Calculated properties

Task: estimate the r2SCAN+rVV10 result for TiPdNiAl [F4̄3m, #216].
Answer: formation enthalpy -0.67 eV/atom

Task: estimate the HSE06 result for BaSr3CaO5 [Cm] (remark: doubtful).
Answer: directional harmonic mean hole mass ⟨1/mh*⟩⁻¹ 0.866 mₑ

Q: What does r2SCAN give for KLiWO₄ [I4̄, #82]?
A: The formation enthalpy is -2.41 eV/atom.

Task: estimate the r2SCAN result for MoPt [Pmma, #51].
Answer: ρ(300 K) 18.0 micro-ohm cm